| formula | space group | method | calculated energy band gap [eV] |
|---|---|---|---|
| Ge3Si6C | Cm | HSE06 hybrid DFT | 0.55 |